Calculated properties

The ligand transfer F* + SiCl2(CH3)2 → Cl* + SiFCl(CH3)2, which hands Cl to the added Hf atom (originally bonded to 6 F) on HfF$_{4}$(100) slab with one more HfF$_{4}$ unit (surface area of 1.52 nm² per cell) was studied in HSE06-D3(BJ)//r2SCAN+rVV10 (remark: r2SCAN+rVV10 missed its lab check on barriers), where its E(TS) − E(adsorbed state) equals 0.74 eV, its relative energy of the transition state, with the separated reactants as zero equals 0.01 eV, its activation energy of the reverse reaction, measured from the adsorbed products equals 1.04 eV and its overall activation barrier including product desorption (maximum energy increase from any state to a subsequent one) equals 0.83 eV.
Within r2SCAN+rVV10, the reaction Al (adatom) + Sb (top layer) → Al (top layer) + Sb (adatom) (incorporation of an adatom) on clean Si(001)-2×1, with its top layer of Sb (in-plane supercell area of 2.36 nm²) (remark: not checked against measurements) is found to have an incorporation energy (negative if favourable) of 0.03 eV.
A Ga atom (with a share of the trapped electrons; neighbours O at 1.87, 1.93 and 2.06 Å; nearest metal In at 2.85 Å; 1.55 Å from the defect) at an O vacancy (charge 0; the missing O was bonded to 2 In, 1 Ga and 1 Zn; nearest metals Ga at 1.5 Å, Zn at 2.2 Å, In at 2.3 Å, In at 2.8 Å and Ga at 3.3 Å) in amorphous InGaZnO$_{4}$ quenched at 270 K/ps was studied in HSE06 ΔSCF on r2SCAN geometries (remark: not checked against measurements; a learned potential made the glass), where its E$_{B}$(Ga 2p) − ⟨E$_{B}$(Ga 2p, defect-free film)⟩ equals -0.66 eV.
BBB on the mixed cobalt/silicon-terminated CoSi (100) surface was studied in rev-vdW-DF2 (remark: this method missed its lab check; the surface itself rearranges; an adsorbed atom has sunk below the surface), where its formation energy with BH$_{3}$(g) and H$_{2}$(g) as reference states equals -1.92 eV.